Calculations on reacted Hf(NMe2)4 (turned into C8H25HfN4 (with H from the slab, on Hf and O)) on a-HfO2 with OH coverage of 6.7 nm⁻² (surface coverage 0.84 nm⁻²) with r2SCAN on r2SCAN+rVV10 geometries (remark: one small patch, and a learned potential made the glass; other products may be lower) yield an E_vac(with adsorbate) − E_vac(without adsorbate) of -0.42 eV. Calculations on reacted RuO4 (turned into CH3O4Ru (with CH3 from the slab, on Si)) on amorphous SiO2 with 2.1 OSiMe3 and 2.1 OH per nm² (surface coverage 0.69 nm⁻²) with r2SCAN on r2SCAN+rVV10 geometries (remark: one small patch, and a learned potential made the glass; the surface is metastable, as it has a lower form; other products may be lower) yield an E_vac(with adsorbate) − E_vac(without adsorbate) of 0.40 eV. With r2SCAN on r2SCAN+rVV10 geometries, we obtain for reacted Sn(NMe2)4 (turned into C8H25N4Sn (with H from the slab, on Ga and O)) on a-InGaZnO4 with OH coverage of 6.9 nm⁻² (surface coverage 0.86 nm⁻²) (remark: one small patch, and a learned potential made the glass; the surface is metastable, as it has a lower form; other products may be lower) an E_vac(with adsorbate) − E_vac(without adsorbate) of -0.79 eV. Calculations on reacted atomic O (turned into H2NO (with NH2 from the slab, on Si)) on (0001) surface of β-Si3N4 with NH2 and NH coverages of 6.0 and 6.0 nm⁻² (surface coverage 0.67 nm⁻²) with r2SCAN on r2SCAN+rVV10 geometries (remark: other products may be lower) yield an E_vac(with adsorbate) − E_vac(without adsorbate) of -0.05 eV. Calculations on reacted SiH3(NMe2) (split into SiH3 (on Si) and C2H6N (on Si)) on clean (100) surface of silicon with p(2×2) ordering of buckled dimers (surface coverage 0.85 nm⁻²) with r2SCAN on r2SCAN+rVV10 geometries (remark: other products may be lower) yield an E_vac(with adsorbate) − E_vac(without adsorbate) of -0.41 eV. With r2SCAN on r2SCAN+rVV10 geometries, we obtain for intact adsorbed GaMe3 on bare α-Al2O3(0001) (coverage 0.73 per nm²) (remark: at best metastable, as a reacted form is lower) an E_vac(with adsorbate) − E_vac(without adsorbate) of -0.41 eV. With r2SCAN on r2SCAN+rVV10 geometries, we obtain for intact adsorbed EtOH on bare AlN(10-10) (coverage 1.08 per nm²) (remark: at best metastable, as a reacted form is lower) an E_vac(with adsorbate) − E_vac(without adsorbate) of -1.11 eV. Calculations on reacted XeF2 (split into Xe (with no bond to the surface) and 2 × F (on Zr)) on hydroxylated monoclinic ZrO2(-111) surface (4.5 bridging OH/nm²) (surface coverage 0.75 nm⁻²) with r2SCAN on r2SCAN+rVV10 geometries (remark: other products may be lower) yield an E_vac(with adsorbate) − E_vac(without adsorbate) of 0.57 eV.